DFT results

ScInN2 (space group R-3m), (11-20) surface, 14.8 Å film | GGA-PBE | ionization energy: 4.2 eV
C15 ZrW2, niobium on the tungsten site, 1-in-16 replacement | PET-OMAD-S (machine-learned potential) | substitution energy: 0.3 eV
Al15SnTe4Se4S8 (space group P3m1, No. 156) | PBE+D3 | calculated widest gap near the Fermi level: 0.365 eV | calculated gap between filled and empty levels: 0.000 eV
Ti4AlC2As (space group P-6m2), Si substituting for Al, 1 in 4 | r²SCAN | substitution energy: -0.3 eV
face-centered cubic Pd, (110) face, 11.1 Å thick layer | PET-MAD-S 1.6 (machine-learned potential) | surface energy: 1.8 J/m²; vs measured: Pd (fcc, Fm-3m): mean surface energy = 2.1 J/m²
rock salt LuS, (110) face, 9.4 Å thick layer | WC | surface energy: 1.3 J/m²
In2TeSe (space group R3m, No. 160), 2D form, 1 layer thick | PW91 | hole mass (harmonic mean over directions): 0.224 m_e
Cd5S3Se2 (space group R3m, No. 160), (11-20) face, 6.3 Å thick layer | GGA-PBEsol | mean distance to the nearest neighbour: 2.500 Å | distance between the film's outermost nuclei: 4.697 Å | shortest distance between two atoms: 2.453 Å
Cs2MgZnF6 (space group Fm-3m, No. 225) | GGA-PBEsol | density: 5.319 g/cm³ | mean distance to the nearest neighbour: 2.256 Å | lattice constant a: 8.370 Å | mean distance from Mg to its 6 nearest neighbours: 2.076 Å | mean distance from Zn to its 6 nearest neighbours: 2.108 Å
MgHgZnS3 (space group P3m1, No. 156), (11-20) face, 4.0 Å thick layer | HSE06@PBE | ionization energy: 7.1 eV
SiSn (space group P-6m2), (0001) surface, 13.9 Å film, hydrogen-capped | HSE06@PBE | electron affinity: 3.8 eV
Li3PS4 (space group I-42m, No. 121), (100) face, 13.9 Å thick layer | PBE0@PBE | electron affinity: 2.8 eV